Calculated properties

(11-20) rhombohedral ordered Mg₀.₂Cd₀.₈S₀.₆Se₀.₄ surface (R3m), 6.3 Å thick / r²SCAN / valence band maximum below the vacuum level: 6.03 eV
(001) monoclinic ordered Mg₀.₅Zn₀.₅SiO₃ surface (C2/c), 9.9 Å thick / N12 / valence band maximum below the vacuum level: 6.35 eV
(100) tetragonal ordered In₀.₅Al₀.₅S surface (I4/mcm), 3.9 Å thick / r2SCAN+D4 / valence band maximum below the vacuum level: 5.77 eV
(110) orthorhombic potassium lithium tin telluride K₂Li₂SnTe₄ surface (Fmm2), 8.6 Å thick / r²SCAN / valence band maximum below the vacuum level: 5.81 eV
RbCeSe2 (R-3m), (11-20) surface, 4.3 Å film / MS1 / valence band maximum below the vacuum level: 3.42 eV
(001) monoclinic beryllium thallium bromide BeTlBr₃ surface (C2/m), 21.7 Å thick / LDA / valence band maximum below the vacuum level: 6.59 eV
(11-20) rhombohedral LaTlSSe surface (R3m), 10.7 Å thick / N12-SX / valence band maximum below the vacuum level: 4.44 eV
(11-20) rhombohedral francium lutetium selenide FrLuSe₂ surface (R-3m), 4.1 Å thick / HSE12s / valence band maximum below the vacuum level: 5.41 eV
Cs2PbSbH (P21/m), (010) surface, 11.6 Å film / HISS / valence band maximum below the vacuum level: 2.80 eV
(110) tetragonal Sr₃BeN₂O surface (P4/mmm), 7.9 Å thick / HSE06 / valence band maximum below the vacuum level: 3.28 eV
Ge2Si3 (C2/c), (001) surface, 12.4 Å film, hydrogen-capped / GGA-PBEsol / valence band maximum below the vacuum level: 4.68 eV
Cu2CdGeSTe3 (Cm), (010) surface, 8.4 Å film / GGA-PBEsol / valence band maximum below the vacuum level: 4.95 eV
In8TeS2Se5 (Pm), sheet, 1 layer / HSE06+D3 (remark: doubtful) / valence band maximum below the vacuum level: 6.35 eV
(110) monoclinic iron niobium oxide Fe₂Nb₂O₇ surface (C2/m), 10.0 Å thick / GGA-PBEsol / valence band maximum below the vacuum level: 4.62 eV
(010) monoclinic sodium bismuth niobium oxide NaBi₂NbO₆ surface (P2₁/c), 12.1 Å thick / r2SCAN+D3(BJ)-ATM / valence band maximum below the vacuum level: 5.97 eV
(11-20) trigonal calcium magnesium phosphide CaMg₅P₄ surface (P-3m1), 8.4 Å thick / r2SCAN+D4 / valence band maximum below the vacuum level: 4.56 eV